compound & case & functional & remark & result \\
\hline
adsorbate-free Ru (0001) facet & surface Ru atom (bonded to 9 Ru, and to Mo of the adsorbate; 0.1 Å below the adsorbate-free surface's top heavy atom) beside the adsorbed product of the step MoOCl4 → MoOCl3* + Cl*, coverage 0.99 × 10¹⁴ cm⁻² & PBEsol ΔSCF on r2SCAN+rVV10 geometries & its lab check passed, but had no case like this; the product may have lower forms & EB(Ru 3d5/2) (EF = 0, calibrated to one experimental line) 279.64 eV; Ru 3d5/2 core-level shift with respect to the substrate line -0.35 eV \\
bare RuAl(110) & surface Ru atom (bonded to 6 Al and 4 Ru, and to N of the adsorbate; 0.3 Å above the adsorbate-free surface's top heavy atom) beside intact adsorbed NO, coverage 1.00 per nm² & RPBE ΔSCF on r2SCAN+rVV10 geometries & its lab check passed, but had no case like this; its calibration, in a metal, may not carry over; at best metastable, as a reacted form is lower & EB(Ru 3d5/2) (EF = 0, calibrated to one experimental line) 279.88 eV \\